Simulation summary

V2O3(SeO3)2 [P21/c], S on O's site, site 4e at 0.06 0.54 0.84 by r2SCAN+rVV10 with HSE06 band edges (remark: further charges may be stable) -> transition level above valence band (+4/+2) 1.46 eV, transition level below conduction band (+4/+2) 1.85 eV, transition level above valence band (+2/0) 1.70 eV, transition level below conduction band (+2/0) 1.60 eV
Tl3VSe4 [I-43m], Si on V's site by r2SCAN+rVV10 with HSE06 band edges (remark: further charges may be stable) -> transition level above valence band (+3/+1) 0.33 eV, transition level below conduction band (+3/+1) 1.97 eV, transition level above valence band (+1/-1) 0.48 eV, transition level below conduction band (+1/-1) 1.82 eV